Simulation summary

SCAN gives yttrium disilicate (Y2Si2O7) [No. 227] (-1% axial strain in the [110] direction) (remark: doubtful) a hole effective mass (harmonic mean over directions) of 1.493 m_e.
LMBJ gives KIrSe2 [No. 166] (same cell size and shape as KIrS2) a hole effective mass (harmonic mean over directions) of 0.808 m_e.
r²SCAN predicts that YSc3In2N6 [No. 38] (remark: doubtful: two programs disagree under PBEsol) has a hole effective mass (harmonic mean over directions) of 0.743 m_e.
HSE predicts that Zn2PN3 [No. 36] (+2.4% axial strain in the [100] direction) (remark: doubtful) has a hole effective mass (harmonic mean over directions) of 0.831 m_e.
r²SCAN predicts that SrAg2S2 [No. 141] (-0.75% axial strain in the [100] direction) has a hole effective mass (harmonic mean over directions) of 0.503 m_e, a strain energy per atom of 0.287 meV per atom and a uniaxial tensile stress (negative in compression) of -0.451 GPa.
rSCAN predicts that ordered Mg0.5Zn0.25Cd0.25Se0.25Te0.75 [No. 6] has a hole effective mass (harmonic mean over directions) of 0.431 m_e.
GGA-PBEsol predicts that Pb3ZrHf2O9 [No. 8] (same cell size and shape as Pb3ZrTi2O9) has a hole effective mass (harmonic mean over directions) of 0.488 m_e.
r²SCAN+D3(BJ)-ATM predicts that Zr4N2O5 [No. 108] has a hole effective mass (harmonic mean over directions) of 1.701 m_e.
r²SCAN+D3(BJ) gives Li4NI [No. 129] a hole effective mass (harmonic mean over directions) of 0.988 m_e.
r²SCAN predicts that InSeO3H [No. 2] (remark: doubtful) has a hole effective mass (harmonic mean over directions) of 1.048 m_e.
GGA-PBEsol gives magnesium gallium selenide (MgGa2Se4) [No. 111] (same cell size and shape as MgIn2Se4) (remark: doubtful) a hole effective mass (harmonic mean over directions) of 0.462 m_e.
GGA-PBEsol predicts that SrBi2SnO6 [R3] (-2.4% biaxial strain in the (10-10) plane) (remark: doubtful) has a hole effective mass (harmonic mean over directions) of 6.054 m_e.
LDA gives SrW2S6 [No. 12] (remark: doubtful) a hole effective mass (harmonic mean over directions) of 0.568 m_e.
GGA-PBEsol gives ilmenite-type zinc metastannate a hole effective mass (harmonic mean over directions) of 2.536 m_e.
WC gives NaLi2LaBi2 [P-3m1] (remark: doubtful: the gap is so narrow that the bands may be inverted) a hole effective mass (harmonic mean over directions) of 0.279 m_e.
r²SCAN+D3(BJ) predicts that HfZrSnS3Se3 [No. 8] has a hole effective mass (harmonic mean over directions) of 0.511 m_e and a median optical transition energy of 4.306 eV.